{"formula": "tetragonal Ga2Zn2Tb", "sg": "I4/mmm", "case": "(112) surface", "xc": "DFT-r2SCAN", "E_vac − EF [eV]": 4.32}
{"formula": "BaDyFe4O7", "sg": "P1", "xc": "r2SCAN+U", "remark": "4f moments left out; the magnetic order is undecided", "maximum on-site magnetic moment [Bohr magnetons]": 3.72, "μ0M [T]": 0.06, "E(lowest non-FM order) − E(FM) [meV per magnetic atom]": -57}
{"formula": "orthorhombic MoW2", "sg": "Fmmm", "xc": "DFT-r2SCAN", "volume [Å³ per atom]": 15.9}
{"formula": "La2FeCrO6", "sg": "P21/c", "case": "neutral O vacancy, O-rich", "xc": "r2SCAN+U", "formation energy E_f [eV]": 4.88}